Q: What does r²SCAN ΔSCF on r²SCAN+rVV10 geometries give for a surface Ru atom (bonded to H and 9 Ru, and to Al of the adsorbate; 1.2 Å below the adsorbate-free surface's top heavy atom) beside intact adsorbed AlHMe2 on Ru(0001)-(2×2) with 0.25 ML of O in hcp sites (θ = 0.99 nm⁻²) (remark: its lab check passed, but had no case like this; partly dissociated, with a bond stretched by over 18%; at best metastable, as a reacted form is lower)?
A: The core-level Ru 3d5/2 binding energy (from the Fermi level, calibrated to one measured line) is 279.66 eV, the core-level Ru 3d5/2 binding-energy shift (relative to the substrate's own line) is -0.34 eV, the initial-state part of the Ru 3d5/2 shift (relative to the substrate's own line) is -0.39 eV and the final-state (screening) part of the Ru 3d5/2 shift (relative to the substrate's own line) is 0.05 eV.